{"formula": "a-Ga-Zn-O (cation ratio Ga:Zn = 1:2)", "case": "Zn atom (with a share of the trapped electrons; neighbours O at 1.96, 2.06 and 2.15 Å; nearest metal Ga at 2.43 Å; 6.21 Å from the defect) at interstitial H (charge -1; as a hydroxyl; nearest metals Ga at 2.3 Å, Zn at 2.4 Å, Zn at 2.6 Å, Zn at 2.7 Å and Zn at 3.0 Å)", "xc": "r2SCAN", "remark": "a learned potential made the glass; metals trap two of the electrons, and in HSE06 such forms are almost never as stable as charge +1; includes a lasting rearrangement of the glass", "change in atomic-sphere s occupancy Δns (same atom, with the defect minus without)": 0.07}
{"formula": "a-In-Ga-O (cation ratio In:Ga = 1:2)", "case": "In atom (with a share of the trapped electrons; neighbours O at 2.13, 2.24, 2.25 and 2.31 Å; nearest metal Ga at 2.78 Å; 2.2 Å from the defect) at an O vacancy (charge 0; the missing O was bonded to 3 Ga; nearest metals Ga at 1.5 Å, In at 2.2 Å, Ga at 2.8 Å, Ga at 2.9 Å and Ga at 3.4 Å)", "xc": "r2SCAN", "remark": "a learned potential made the glass", "change in atomic-sphere s occupancy Δns (same atom, with the defect minus without)": 0.09}
{"formula": "amorphous 2:1:2 indium-gallium-zinc oxide", "case": "In atom (with a share of the trapped electrons; neighbours O at 2.19, 2.20, 2.40 and 2.43 Å; nearest metal Zn at 2.85 Å; 1.94 Å from the defect) at an O vacancy (charge 0; the missing O was bonded to 1 In and 3 Zn; nearest metals Zn at 1.5 Å, In at 1.9 Å, Zn at 2.3 Å, Zn at 2.5 Å and Zn at 3.7 Å)", "xc": "r2SCAN", "remark": "a learned potential made the glass", "change in atomic-sphere s occupancy Δns (same atom, with the defect minus without)": 0.18}
{"formula": "a-In-Zn-O (cation ratio In:Zn = 5:1)", "case": "In atom (with a share of the trapped electrons; neighbours O at 2.17, 2.24, 2.25 and 2.26 Å; nearest metal In at 2.86 Å; 1.8 Å from the defect) at an O vacancy with one H 2.1 Å away (charge -1; as H on metal; the missing O was bonded to 3 In; the metals nearest to the vacant site are In at 1.7 Å, In at 1.8 Å, In at 2.2 Å, In at 3.6 Å and In at 3.9 Å)", "xc": "r2SCAN", "remark": "a learned potential made the glass; the structure isn't a minimum in HSE06; metals trap two of the electrons, and in HSE06 such forms are almost never as stable as charge +1", "change in atomic-sphere s occupancy Δns (same atom, with the defect minus without)": 0.09}
{"formula": "a-In-Zn-O (cation ratio In:Zn = 1:5)", "case": "In atom (with a share of the trapped electrons; neighbours O at 2.05, 2.11 and 2.18 Å; nearest metal Zn at 2.73 Å; 1.8 Å from the defect) at an O vacancy (charge 0; the missing O was bonded to 1 In and 3 Zn; nearest metals Zn at 1.7 Å, In at 1.8 Å, Zn at 2.1 Å, Zn at 2.2 Å and Zn at 3.2 Å)", "xc": "r2SCAN", "remark": "a learned potential made the glass; includes a lasting rearrangement of the glass", "change in atomic-sphere s occupancy Δns (same atom, with the defect minus without)": 0.11}
{"formula": "a-In-Ga-O (cation ratio In:Ga = 1:5)", "case": "In atom (with a share of the trapped electrons; neighbours O at 2.17, 2.22, 2.24, 2.31 and 2.31 Å; nearest metal Ga at 2.66 Å; 3.66 Å from the defect) at interstitial H (charge -1; as a hydroxyl; nearest metals Ga at 2.4 Å, Ga at 2.6 Å, Ga at 2.7 Å, Ga at 2.7 Å and Ga at 2.8 Å)", "xc": "r2SCAN", "remark": "a learned potential made the glass; metals trap two of the electrons, and in HSE06 such forms are almost never as stable as charge +1", "change in atomic-sphere s occupancy Δns (same atom, with the defect minus without)": 0.07}
{"formula": "melt-quenched amorphous InGaZnO4 (quench rate 3 K/ps)", "case": "In atom (with a share of the trapped electrons; neighbours O at 2.24, 2.29 and 2.39 Å; nearest metal Zn at 3.03 Å; 4.14 Å from the defect) at interstitial H (charge -1; as a hydroxyl; nearest metals Ga at 2.4 Å, Ga at 2.4 Å, Zn at 2.6 Å, Ga at 3.2 Å and Ga at 3.3 Å)", "xc": "r2SCAN", "remark": "a learned potential made the glass; it may ionize in a larger cell; metals trap two of the electrons, and in HSE06 such forms are almost never as stable as charge +1", "change in atomic-sphere s occupancy Δns (same atom, with the defect minus without)": 0.33}
{"formula": "amorphous 3:1:1 indium-gallium-zinc oxide", "case": "In atom (with a share of the trapped electrons; neighbours O at 2.08, 2.14 and 2.17 Å; nearest metal In at 2.93 Å; 5.39 Å from the defect) at interstitial H (charge -1; as a hydroxyl; nearest metals Ga at 2.5 Å, In at 2.6 Å, In at 2.6 Å, Ga at 2.6 Å and In at 3.1 Å)", "xc": "r2SCAN", "remark": "a learned potential made the glass; metals trap two of the electrons, and in HSE06 such forms are almost never as stable as charge +1", "change in atomic-sphere s occupancy Δns (same atom, with the defect minus without)": 0.21}
{"formula": "amorphous Ga-Zn oxide (Ga:Zn = 1:1)", "case": "Ga atom (with a share of the trapped electrons; neighbours O at 1.83, 1.91 and 1.97 Å; nearest metal Zn at 2.34 Å; 4.07 Å from the defect) at interstitial H (charge -1; as a hydroxyl; nearest metals Zn at 2.2 Å, Zn at 2.3 Å, Zn at 2.4 Å, Zn at 2.5 Å and Zn at 2.8 Å)", "xc": "r2SCAN", "remark": "a learned potential made the glass; metals trap two of the electrons; includes a lasting rearrangement of the glass", "change in atomic-sphere s occupancy Δns (same atom, with the defect minus without)": 0.13}
{"formula": "amorphous Ga-Zn oxide (Ga:Zn = 5:1)", "case": "Ga atom (with a share of the trapped electrons; neighbours O at 1.83, 1.90 and 1.95 Å; nearest metal Ga at 2.43 Å; 3.82 Å from the defect) at interstitial H (charge -1; as a hydroxyl; nearest metals Ga at 2.4 Å, Ga at 2.5 Å, Ga at 2.8 Å, Ga at 3.0 Å and Ga at 3.2 Å)", "xc": "r2SCAN", "remark": "a learned potential made the glass; metals trap two of the electrons; includes a lasting rearrangement of the glass", "change in atomic-sphere s occupancy Δns (same atom, with the defect minus without)": 0.10}
{"formula": "a-In-Zn-O (cation ratio In:Zn = 1:1)", "case": "Zn atom (with a share of the trapped electrons; neighbours O at 1.98 and 1.98 Å; H at 1.67 Å; nearest metal In at 2.57 Å; 1.53 Å from the defect) at an O vacancy with one H 2.0 Å away (charge -1; as H on metal; the missing O was bonded to 3 In and 1 Zn; the metals nearest to the vacant site are Zn at 1.5 Å, In at 2.0 Å, In at 2.3 Å, In at 2.8 Å and In at 3.0 Å)", "xc": "r2SCAN", "remark": "a learned potential made the glass; it may ionize in a larger cell; metals trap two of the electrons, and in HSE06 such forms are almost never as stable as charge +1", "change in atomic-sphere s occupancy Δns (same atom, with the defect minus without)": 0.08}
{"formula": "amorphous 10:1:1 indium-gallium-zinc oxide", "case": "Ga atom (with a share of the trapped electrons; neighbours O at 1.88, 1.89 and 1.89 Å; nearest metal In at 2.75 Å; 1.5 Å from the defect) at an O vacancy (charge 0; the missing O was bonded to 2 In and 1 Ga; nearest metals Ga at 1.5 Å, In at 1.6 Å, In at 2.3 Å, In at 3.2 Å and In at 3.5 Å)", "xc": "r2SCAN", "remark": "a learned potential made the glass", "change in atomic-sphere s occupancy Δns (same atom, with the defect minus without)": 0.06}